Calculated properties

formula, symmetry, theory, result
Hf2CuBi, P21/m, DFT (r2SCAN), electric field gradient V_zz at Cu -5.13 ×10²¹ V/m²; EFG asymmetry parameter η at the Cu site 0.00; Cu quadrupolar coupling constant C_Q (absolute value) 27.3 MHz; highest Cu NQR frequency 13.7 MHz; electric field gradient V_zz at Bi -10.1 ×10²¹ V/m²; EFG asymmetry parameter η at the Bi site 0.79
C12H14Cl2N2, Pnnm, r²SCAN+rVV10, electric field gradient V_zz at N -1.48 ×10²¹ V/m²; EFG asymmetry parameter η at the N site 0.10; N quadrupolar coupling constant C_Q (absolute value) 0.734 MHz; highest N NQR frequency 0.568 MHz; electric field gradient V_zz at Cl -1.44 ×10²¹ V/m²; EFG asymmetry parameter η at the Cl site 0.26
La2Pd4Zn5, Fmmm, DFT (r2SCAN), electric field gradient V_zz at La 14.6 ×10²¹ V/m²; EFG asymmetry parameter η at the La site 0.04; La quadrupolar coupling constant C_Q (absolute value) 72.8 MHz; highest La NQR frequency 15.6 MHz; electric field gradient V_zz at Pd -4.10 ×10²¹ V/m²; EFG asymmetry parameter η at the Pd site 0.77
bradleyite (Na3Mg(CO3)(PO4)), -, DFT (r2SCAN), electric field gradient V_zz at P 0.32 ×10²¹ V/m²; EFG asymmetry parameter η at the P site 0.46
LaTaN2S, P4mm, DFT (r2SCAN), electric field gradient V_zz at S 4.55 ×10²¹ V/m²; EFG asymmetry parameter η at the S site 0.00; S quadrupolar coupling constant C_Q (absolute value) 7.63 MHz; highest S NQR frequency 3.82 MHz
CaAuZnAl2, Imm2, DFT (r2SCAN), electric field gradient V_zz at Ca 1.97 ×10²¹ V/m²; EFG asymmetry parameter η at the Ca site 0.03; Ca quadrupolar coupling constant C_Q (absolute value) 1.94 MHz; highest Ca NQR frequency 0.415 MHz; electric field gradient V_zz at Zn -0.86 ×10²¹ V/m²; EFG asymmetry parameter η at the Zn site 0.65
YbFe6Ge6, P6/mmm, DFT (r2SCAN), electric field gradient V_zz at Fe -3.36 ×10²¹ V/m²; EFG asymmetry parameter η at the Fe site 0.79
Ni(NH3)4(SCN)2, C2/m, r²SCAN+rVV10, electric field gradient V_zz at Ni 2.28 ×10²¹ V/m²; EFG asymmetry parameter η at the Ni site 0.04; Ni quadrupolar coupling constant C_Q (absolute value) 8.95 MHz; highest Ni NQR frequency 4.48 MHz; electric field gradient V_zz at C -2.94 ×10²¹ V/m²; EFG asymmetry parameter η at the C site 0.01